How well do first-principles methods describe Ba2PI (R-3m)?

Density: calculated: DFT-PBE 4.38 g/cm³; DFT-HSE06 4.41 g/cm³; r2SCAN+rVV10 4.5 g/cm³; HSEsol 4.58 g/cm³; DFT-r2SCAN 4.4 g/cm³; DFT-PBEsol 4.595 g/cm³ | lab: 4.48 g/cm³ (anti-α-NaFeO2 type)
Lattice constant a: calculated: DFT-r2SCAN 4.757 Å; DFT-PBEsol 4.676 Å; DFT-HSE06 4.747 Å | lab: 4.68 Å (anti-α-NaFeO2 type)
Lattice constant c: calculated: DFT-r2SCAN 24.98 Å; DFT-HSE06 25.02 Å; DFT-PBEsol 24.56 Å | lab: 24.69 Å (anti-α-NaFeO2 type)